Computed values

gaseous GeHMe3, name: trimethylgermane by G0W0@ωB97X-D3(BJ)//ωB97X-D3(BJ) (remark: not checked against measurements) -> BE of occupied level 6 (levels counted from the highest, degeneracies grouped) 22.1 eV, BE of occupied level 7 (levels counted from the highest, degeneracies grouped) 23.0 eV
gaseous SiH2(AsH3), name: (arsine)dihydridosilicon by G0W0@ωB97X-D3(BJ)//ωB97X-D3(BJ) (remark: not checked against measurements) -> BE of occupied level 6 (levels counted from the highest, degeneracies grouped) 22.1 eV